Calculated properties

We ran HSE06 on r²SCAN geometries on a Ga atom (neighbours O at 1.81, 1.88 and 1.89 Å; nearest metal Ga at 3.29 Å; 1.84 Å from the defect) with the most spin in its sphere at an O vacancy (charge +1; the missing O was bonded to 2 In and 2 Ga; nearest metals Ga at 1.8 Å, Ga at 2.2 Å, In at 2.5 Å, In at 2.6 Å and In at 3.6 Å) in indium gallium oxide (amorphous, 3 In per 1 Ga) (remark: a learned potential made the glass; it may ionize in a larger cell; this form is never the stable one in HSE06) and found that its net s spin on the atom (in its PAW sphere) is 0.121 electrons, its net p spin on the atom (in its PAW sphere) is 0.111 electrons and its net d spin on the atom (in its PAW sphere) is 0.007 electrons.